{"formula": "AsCsH(010)", "sg": "C2/m", "case": "slab thickness = 5.6 Å", "xc": "HSEsol", "ionization potential (IP) [eV]": 2.01}
{"formula": "GeInTe3", "sg": "P-31m", "case": "ultrathin sheet, 2L", "xc": "SG4", "ionization potential (IP) [eV]": 5.10}
{"formula": "AgCuF6", "sg": "R-3", "case": "(11-20) surface, 5.2 Å film", "xc": "DFT-r2SCAN", "ionization potential (IP) [eV]": 9.33}
{"formula": "CaPb2Te3(010)", "sg": "Immm", "case": "slab thickness = 9.6 Å", "xc": "r²SCAN+rVV10", "ionization potential (IP) [eV]": 4.65}
{"formula": "BaI4(100)", "sg": "P-1", "case": "slab thickness = 11.5 Å", "xc": "optB88-vdW", "ionization potential (IP) [eV]": 5.90}
{"formula": "LiLuTe2", "sg": "R-3m", "case": "(11-20) surface, 10.5 Å film", "xc": "DFT-r2SCAN", "ionization potential (IP) [eV]": 4.94}
{"formula": "Ga2SeTe", "case": "neutral missing Te atom in a sheet, 32 atoms/cell", "xc": "DFT-PBEsol", "ionization potential (IP) [eV]": 5.30}
{"formula": "orthorhombic BeN2Si(010)", "sg": "Pna2_1", "case": "slab thickness = 5.7 Å", "xc": "HLE17", "ionization potential (IP) [eV]": 7.91}